First-principles data

DFT-PBEsol run on LiBaSb (space group No. 194), neutral Li vacancy (V_Li), supercell size: 24 atoms, reference: pure elements finished: energy of formation = 1.52 eV